Simulation summary

| Compound | System | Functional | Remark | Result |
|---|---|---|---|---|
| amorphous In-Ga oxide (In:Ga = 1:5) | Ga atom (bonded to 5 O at 1.84 to 2.05 Å), defect-free, quenched sample 8 | r²SCAN | such values missed their lab check; a learned potential made the glass | quadrupole coupling C_Q of ⁷¹Ga -11.7 MHz; field-gradient asymmetry η 0.19 |
| Ga2O3 in the amorphous phase | Ga atom (bonded to 5 O; 2.92 Å from the defect) at an O vacancy holding one H (charge -1; as H on metal; the missing O was bonded to 3 Ga; nearest metals Ga at 1.5 Å, Ga at 1.7 Å, Ga at 2.0 Å, Ga at 3.1 Å and Ga at 3.3 Å) | r²SCAN | such values missed their lab check; a learned potential made the glass; metals trap two of the electrons | quadrupole coupling C_Q of ⁷¹Ga -16.3 MHz; field-gradient asymmetry η 0.29 |
| amorphous Ga-Zn oxide (Ga:Zn = 5:1) | Ga atom (bonded to 4 O; 2.57 Å from the defect) at interstitial H (charge -1; as a hydroxyl; nearest metals Ga at 2.3 Å, Ga at 2.6 Å, Ga at 2.7 Å, Zn at 3.0 Å and Ga at 3.2 Å) | HSE06 on r2SCAN geometries | such values missed their lab check; a learned potential made the glass; metals trap two of the electrons; includes a lasting rearrangement of the glass | quadrupole coupling C_Q of ⁷¹Ga 24.8 MHz |